First-principles data

compound & symmetry & measured & method & result \\
\hline
WIr & P4/nmm & - & PBEsol & density 20.97 g/cm³; mean distance to the nearest neighbour 2.697 Å; lattice constant a 3.856 Å; lattice constant c 8.012 Å; mean distance from the Ir site to its 12 nearest neighbours 2.746 Å \\
Cs2PtH4 & I4/mmm, no. 139 & - & HSE06 & density 4.471 g/cm³; mean distance to the nearest neighbour 2.083 Å; lattice constant a 6.321 Å; lattice constant c 8.645 Å; mean distance from the Cs site to its 8 nearest neighbours 3.163 Å \\
NbPt2Cu & Pmmm & - & r²SCAN & density 15.23 g/cm³; mean distance to the nearest neighbour 2.717 Å; lattice constant a 2.805 Å; lattice constant b 3.818 Å; lattice constant c 5.566 Å; mean distance from the Nb site to its 12 nearest neighbours 2.779 Å \\
SrCuIn2Sn & I4mm, no. 107 & - & r²SCAN & density 6.619 g/cm³; mean distance to the nearest neighbour 2.788 Å; lattice constant a 4.590 Å; lattice constant c 11.89 Å; mean distance from the Cu site to its 5 nearest neighbours 2.655 Å \\
KLiCdSe2 & I-4m2 & - & r²SCAN & density 4.040 g/cm³; mean distance to the nearest neighbour 2.851 Å; lattice constant a 4.293 Å; lattice constant c 14.11 Å; mean distance from the Cd site to its 4 nearest neighbours 2.661 Å \\
HfVCSi & Pmn2_1, no. 31 & - & PBEsol & density 8.444 g/cm³; mean distance to the nearest neighbour 2.172 Å; lattice constant a 2.977 Å; lattice constant b 6.789 Å; lattice constant c 5.245 Å; mean distance from the V site to its 6 nearest neighbours 2.304 Å \\
Ti4GaSnN2 & P-6m2, no. 187 & - & r²SCAN & density 6.235 g/cm³; mean distance to the nearest neighbour 2.282 Å; lattice constant a 3.048 Å; lattice constant c 13.50 Å; mean distance from the Ti site to its 3 nearest neighbours 2.098 Å \\
chalcopyrite ZnSiP2 & I-42d, no. 122 & density = 3.39 g/cm³ (X-ray), a = 5.4, c = 10.441 Å (chalcopyrite, 298 K) & r²SCAN & density 3.420 g/cm³; mean distance to the nearest neighbour 2.280 Å; lattice constant a 5.373 Å; lattice constant c 10.46 Å; mean distance from Zn to its 4 nearest neighbours 2.361 Å \\
Ba2SrCu6Ga3 & C2/m, no. 12 & - & r²SCAN & density 6.019 g/cm³; mean distance to the nearest neighbour 2.634 Å; lattice constant a 7.424 Å; lattice constant b 12.85 Å; lattice constant c 6.038 Å; β of the conventional cell 114.2 ° \\
Li2Nb2Se3O & P3m1, no. 156 & - & HSE06 & density 5.990 g/cm³; mean distance to the nearest neighbour 2.476 Å; lattice constant a 3.313 Å; lattice constant c 13.20 Å; mean distance from the O site to its 6 nearest neighbours 2.339 Å \\
Bi2Te3 & R3m, no. 160 & Bi2Te3 (tellurobismuthite, Bi2Te2S type, R-3m): density = 7.862 g/cm³ (298 K, X-ray diffraction) & r2SCAN+D3(BJ) & density 7.521 g/cm³; mean distance to the nearest neighbour 3.096 Å; lattice constant a 4.372 Å; lattice constant c 32.04 Å; shortest distance from Bi to another atom 3.051 Å \\
Ga3Al2AsN2P2 & Cm & - & PBEsol & density 4.347 g/cm³; mean distance to the nearest neighbour 2.082 Å; lattice constant a 18.77 Å; lattice constant b 3.586 Å; lattice constant c 5.038 Å; β of the conventional cell 105.4 ° \\